Calculated properties

[r²SCAN] CBiO3, neutral missing carbon atom in a sheet, 40-atom simulation cell (remark: doubtful): electron work function = 5.06 eV
[HSE] magnesium silicide in P-62m, (10-10) surface, 12.2 Å thick film: electron work function = 3.60 eV
[AM05] Pd2AsTe in P21/c, (010) surface, 16.1 Å thick film: electron work function = 4.79 eV
[GGA-PBEsol] Ag8In in I4/mmm, (100) surface, 8.7 Å thick film: electron work function = 4.38 eV